DFT results

Task: estimate the Boltzmann equation in r2SCAN+U result for tetragonal Mg4 O5 V1 (I4/m, #87) (temperature: 300, grain: 20) (remark: without scattering by spins).
Answer: mean lattice thermal conductivity at 300 K by the Boltzmann equation in r2SCAN+U 33.31 W/(m K), lattice thermal conductivity in its worst direction at 300 K by the Boltzmann equation in r2SCAN+U 32.95 W/(m K), ratio of the best direction's lattice thermal conductivity to the worst's at 300 K by the Boltzmann equation in r2SCAN+U 1.03 and mean lattice thermal conductivity in r2SCAN+U at 300 K in grains of 20 nm 10.5 W/(m K)

Q: What does HSE06 give for trigonal Mg1 N2 Sr1 Zn1 (P-3m1, #164)?
A: The calculated least direct gap is 2.00 eV.

Task: estimate the HSE06 result for monoclinic Cs4 Ga2 Hg3 In2 Te12 Zn1 (C2/c, #15).
Answer: calculated least direct gap 1.78 eV

Task: estimate the isotropic Eliashberg theory in r2SCAN result for orthorhombic Al1 Mg1 (Pmma, #51) (spin-orbit: if heavy).
Answer: superconducting temperature by isotropic Eliashberg theory in r2SCAN, with any correction for spin-orbit coupling 0.5 K

Task: estimate the r²SCAN result for orthorhombic Hf1 Os1 Pd1 Sb2 Zr1 (Pmm2, #25).
Answer: shear modulus 67 GPa and Young's modulus 175 GPa

Task: estimate the the Boltzmann equation for a metal (r2SCAN, scaled by Ziman's formula, with PBEsol's spin-orbit correction) result for tetragonal Al6 Hf1 Zr1 (I4/mmm, #139) (spin-orbit: if heavy).
Answer: phonon-limited resistivity at 77 K by Ziman's formula in r2SCAN, with any correction for spin-orbit coupling 1.41 μΩ cm

Q: What does r2SCAN+rVV10 give for wurtzite beryllia?
A: The density is 3.04 g/cm³, the energy above competing phases is -2988 meV/atom and the cohesive energy is 6.39 eV/atom.
In the lab, it shows a density of 3 g/cm³ (fiber) and a cohesive energy of 6.14 eV per atom (four-coordinate structure).

Q: What does revTPSS give for orthorhombic Nb1 O5 Pa1 (Pnma, #62)?
A: The calculated least direct gap is 2.46 eV.

Task: estimate the Boltzmann equation in PET-MAD, on a structure that the potential relaxed and DFT didn't result for hexagonal Al1 C2 N1 Si2 (P63mc, #186) (temperature: 300).
Answer: share of the lattice thermal conductivity that is tunnelling between modes at 300 K by the Boltzmann equation in a learned potential 0.08 %, share of the heat-carrying phonons' scattering that is by four-phonon collisions at 300 K by the Boltzmann equation in a learned potential 1.5 %, free path beyond which half of the heat is carried at 300 K by the Boltzmann equation in a learned potential 412.2 nm, lattice thermal conductivity along a at 300 K by the Boltzmann equation in a learned potential 300.20 W/(m K), lattice thermal conductivity along b at 300 K by the Boltzmann equation in a learned potential 300.20 W/(m K) and lattice thermal conductivity along c at 300 K by the Boltzmann equation in a learned potential 202.53 W/(m K)

Q: What does Slack's formula on r2SCAN's elastic constants give for orthorhombic K1 Li1 Na1 P7 (Pbca, #61)?
A: The lattice thermal conductivity at 300 K by Slack's formula is 0.1 W/(m K).

Task: estimate the AMSET without the carriers' screening of phonons (r2SCAN's bands fitted to HSE06's, with spin-orbit coupling) result for tetragonal Bi1 Sb1 Zn1 (P41212, #92) (temperature: 600, bands: hse06, carriers: electrons, doping: 19).
Answer: rate at which polar phonons scatter electrons in the pure crystal at 600 K 13.7 per ps and Seebeck coefficient with 10¹⁹ electrons per cm³ at 600 K by AMSET -402 μV/K

Task: estimate the r²SCAN result for a (401)-oriented monoclinic Hf5 N2 Zr2 surface (C2/m, #12).
Answer: surface energy 1.63 J/m2

Task: estimate the r2SCAN+rVV10 result for rhombohedral Er4 F21 I1 Na3 O3 Rb7 (R3, #146).
Answer: volume 17.0 Å³/atom

Q: What does r2SCAN+U give for orthorhombic LaFeO3 (Pnma)?
A: The net moment is 0.00 μB/atom.
Measurements on LaFeO3 (Pnma) find a saturation moment per atom of 0.0088 μB (orthorhombic perovskite, single crystal, in a saturating field, weak ferromagnetic moment of canted antiferromagnet).

Q: What does HSE06 give for Sr2Mn2OSe2F2 (I4/mmm)?
A: The calculated least direct gap is 3.35 eV.

Q: What does Boltzmann equation in PBEsol give for rhombohedral copper scandium oxide (temperature: 300)?
A: The mean lattice thermal conductivity at 300 K by the Boltzmann equation in PBEsol is 13.62 W/(m K), the lattice thermal conductivity in its worst direction at 300 K by the Boltzmann equation in PBEsol is 12.90 W/(m K), the ratio of the best direction's lattice thermal conductivity to the worst's at 300 K by the Boltzmann equation in PBEsol is 1.17, the mean width of the phonons, as a share of their frequency, at 300 K by the Boltzmann equation in PBEsol is 3.31 % and the share of the lattice thermal conductivity that is tunnelling between modes at 300 K by the Boltzmann equation in PBEsol is 1.26 %.

Q: What does an index that was given by hand give for orthorhombic Bi1 O6 Sb1 W1 (Pca21, #29) (gap: HSE06, wavelength: 193, period: 100, width: 30, height: 150) (remark: with an index that was given by hand)?
A: The wire-grid extinction ratio at 193 nm is 45.0 dB, the wire-grid transmittance at 193 nm is 28 %, the film's refractive index n at 193 nm is 2.25 and the film's extinction coefficient k at 193 nm is 1.11.

Task: estimate the the bands' velocities (r2SCAN, with PBEsol's spin-orbit correction) result for hexagonal Al1 B8 Hf1 Ti2 (P6/mmm, #191) (spin-orbit: if heavy).
Answer: plasma energy in r2SCAN, with any correction for spin-orbit coupling 3.82 eV

Task: estimate the r²SCAN result for hexagonal tungsten phosphide (P-6m2, #187).
Answer: energy of formation -0.42 eV/atom

Task: estimate the r²SCAN result for Ta2Mo2O11 (C2/m).
Answer: energy of formation -2.52 eV/atom

Task: estimate the Boltzmann equation in the hybrid HSE06 result for monoclinic strontium orthosilicate.
Answer: share of the lattice thermal conductivity that is tunnelling between modes at 300 K by the Boltzmann equation in HSE06 25.93 %, ratio of the best direction's lattice thermal conductivity to the worst's at 300 K by the Boltzmann equation in HSE06 1.46, lattice thermal conductivity in its worst direction at 300 K by the Boltzmann equation in HSE06 1.41 W/(m K), mean width of the phonons, as a share of their frequency, at 300 K by the Boltzmann equation in HSE06 3.53 % and mean lattice thermal conductivity in HSE06 at 300 K 1.7 W/(m K)

Q: What does r²SCAN give for AgCuZn2Au2Si2Te8 (P-4)?
A: The volume is 28.6 Å³/atom.

Task: estimate the r²SCAN result for Sc2MgNi (F-43m).
Answer: density 3.99 g/cm³, energy above competing phases 259 meV/atom and cohesive energy 3.62 eV/atom

Task: estimate the r2SCAN+U result for the (100) surface of Mg3NiO4 (Pm-3m).
Answer: surface energy 1.12 J/m2